{"compound": "bixbyite In2O3", "space_group": "Ia-3, No. 206", "system": "F_O–Va_In pair, charge -1, spin 1/2, on the In site with 6 O at a mean 2.19 Å, about C1 symmetry, nucleus: In with 6 O at 2.08 to 2.22 Å, 2.17 Å from the atom with the most spin", "method": "r2SCAN on HSE06 geometries", "remark": "this charge is never the stable one", "quadrupolar coupling constant CQ of ¹¹⁵In [MHz]": -160, "integrated spin magnetization in the atom's Voronoi volume [electrons]": -0.009}
{"compound": "InGaZnO4", "space_group": "P2/m", "system": "Si on Ga's site next to a vacancy of In, Ga and Zn ordered in rows, charge -1, spin 1/2, on the In site with 6 O at a mean 2.19 Å, about C1 symmetry, nucleus: In with 6 O at 2.09 to 2.25 Å, 2.24 Å from the atom with the most spin", "method": "DD-PBE0 on HSE06 geometries", "quadrupolar coupling constant CQ of ¹¹⁵In [MHz]": 164, "integrated spin magnetization in the atom's Voronoi volume [electrons]": -0.005}